Simulation summary

We ran DFT (r2SCAN) on WPt3 [P63/mmc] and found that its density of states N(E) averaged over approximately EF ± 0.2 eV is 0.557 states/eV per atom.
When Ti2AlC MAX phase [P63/mmc] (uniaxial strain ∥ [0001]: +2%) is calculated with DFT (r2SCAN), the density of states N(E) averaged over approximately EF ± 0.2 eV is 0.335 states/eV per atom, the E(ε) − E(0) is 4.643 meV/atom and the applied uniaxial stress (σ > 0 for tension) is 5.301 GPa.
We ran r2SCAN+SOC on Mn2Co4AlGe [P4/mmm] and found that its density of states N(E) averaged over approximately EF ± 0.2 eV is 0.440 states/eV per atom, its largest on-site spin moment is 3.106 Bohr magnetons and its maximum magnitude of the site-projected orbital moment is 0.015 Bohr magnetons.
When Co2Ni2PtAl5 [P2/m] is calculated with DFT-LDA, the density of states N(E) averaged over approximately EF ± 0.2 eV is 0.551 states/eV per atom.
We ran DFT (PBEsol) on BaCo2Si [P63/mmc] (-3.6% biaxial strain in the (0001) plane, other dimensions held) and found that its density of states N(E) averaged over approximately EF ± 0.2 eV is 1.141 states/eV per atom, its spin polarisation near the Fermi level is -48.87 %, its largest on-site spin moment is 0.425 Bohr magnetons, its volumetric magnetocrystalline anisotropy Kmc (positive for easy axis, negative for easy plane) is -0.218 MJ/m³, its M_orb for the most magnetic atomic species is 0.017 Bohr magnetons and its E(ε) − E(0) is 41.74 meV/atom.
We ran hybrid DFT (HSE06) on FeIr8 [I4/mmm] and found that its density of states N(E) averaged over approximately EF ± 0.2 eV is 0.687 states/eV per atom, its spin polarisation near the Fermi level is 14.90 % and its largest on-site spin moment is 3.578 Bohr magnetons.
When ZnIn2GeO6 [P4/mmm] is calculated with DFT (r2SCAN), the density of states N(E) averaged over approximately EF ± 0.2 eV is 0.133 states/eV per atom.
We ran DFT (PBEsol) on CoPt5 [P4/mmm] and found that its density of states N(E) averaged over approximately EF ± 0.2 eV is 1.464 states/eV per atom, its spin polarisation near the Fermi level is -7.84 %, its G_Hill is 85.66 GPa, its E_Hill is 232.8 GPa, its second-order elastic constant C11 is 454.5 GPa and its second-order elastic constant C12 is 165.1 GPa.
We ran DFT (r2SCAN) on MnCo [Pm-3m] and found that its density of states N(E) averaged over approximately EF ± 0.2 eV is 0.744 states/eV per atom, its mean Fermi velocity ⟨vF⟩ is 3.585 10⁵ m/s, its spin polarisation near the Fermi level is 86.71 % and its largest on-site spin moment is 2.986 Bohr magnetons.
When B2 CoSi is calculated with WC, the density of states N(E) averaged over approximately EF ± 0.2 eV is 0.893 states/eV per atom, the mean Fermi velocity ⟨vF⟩ is 2.477 10⁵ m/s, the spin polarisation near the Fermi level is -57.57 % and the largest on-site spin moment is 0.516 Bohr magnetons.
We ran DFT (PBEsol) on Pt7Al [Fm-3m] and found that its density of states N(E) averaged over approximately EF ± 0.2 eV is 1.165 states/eV per atom.
When Sc3As2Se [P-3m1] is calculated with DFT-LDA, the density of states N(E) averaged over approximately EF ± 0.2 eV is 0.302 states/eV per atom.
When FeV2Si2 [P4/mbm] is calculated with OFR2, the density of states N(E) averaged over approximately EF ± 0.2 eV is 0.630 states/eV per atom, the spin polarisation near the Fermi level is -20.68 % and the largest on-site spin moment is 1.330 Bohr magnetons.
We ran DFT (PBEsol) on Y4BiSbS4 [P4/mmm] and found that its density of states N(E) averaged over approximately EF ± 0.2 eV is 0.526 states/eV per atom.
We ran DFT-LDA on AuCu4NiSn2 [Amm2] and found that its density of states N(E) averaged over approximately EF ± 0.2 eV is 0.395 states/eV per atom.
We ran DFT-LDA on RuNiAl2 [P4/mmm] and found that its density of states N(E) averaged over approximately EF ± 0.2 eV is 0.345 states/eV per atom and its mean Fermi velocity ⟨vF⟩ is 5.382 10⁵ m/s.
When Co3Pd5 [P4/mmm] is calculated with DFT (r2SCAN), the density of states N(E) averaged over approximately EF ± 0.2 eV is 0.797 states/eV per atom, the spin polarisation near the Fermi level is -63.60 % and the largest on-site spin moment is 2.213 Bohr magnetons.
When LiFeS2 [I41/amd] is calculated with WC, the density of states N(E) averaged over approximately EF ± 0.2 eV is 0.830 states/eV per atom, the spin polarisation near the Fermi level is -66.05 % and the largest on-site spin moment is 2.204 Bohr magnetons.
We ran DFT (r2SCAN) on NbMoN2 [R-3m] (at 12 GPa) and found that its density of states N(E) averaged over approximately EF ± 0.2 eV is 0.636 states/eV per atom and its mean Fermi velocity ⟨vF⟩ is 5.535 10⁵ m/s.
We ran DFT (PBEsol) on CoNi5 [Cmmm] and found that its density of states N(E) averaged over approximately EF ± 0.2 eV is 1.374 states/eV per atom, its spin polarisation near the Fermi level is -77.58 % and its largest on-site spin moment is 1.713 Bohr magnetons.
When FeCo2Rh [I-4m2] is calculated with hybrid DFT (HSE06) (remark: doubtful: it relaxed to a cell whose proportions differ from the given one's by over 8%), the density of states N(E) averaged over approximately EF ± 0.2 eV is 0.371 states/eV per atom, the spin polarisation near the Fermi level is -48.12 % and the largest on-site spin moment is 3.473 Bohr magnetons.
We ran hybrid DFT (HSE06) on Au3Sb2 [Ibam] and found that its density of states N(E) averaged over approximately EF ± 0.2 eV is 0.338 states/eV per atom.
When UHg2 [P6/mmm] is calculated with DFT-LDA, the density of states N(E) averaged over approximately EF ± 0.2 eV is 1.771 states/eV per atom, the mean Fermi velocity ⟨vF⟩ is 1.781 10⁵ m/s, the spin polarisation near the Fermi level is 60.44 % and the largest on-site spin moment is 2.402 Bohr magnetons.
We ran DFT (PBEsol) on FePtPdCu [I-4m2] and found that its density of states N(E) averaged over approximately EF ± 0.2 eV is 0.471 states/eV per atom, its mean Fermi velocity ⟨vF⟩ is 4.928 10⁵ m/s, its spin polarisation near the Fermi level is -35.94 %, its largest on-site spin moment is 3.126 Bohr magnetons, its volumetric magnetocrystalline anisotropy Kmc (positive for easy axis, negative for easy plane) is -0.942 MJ/m³ and its M_orb for the most magnetic atomic species is 0.081 Bohr magnetons.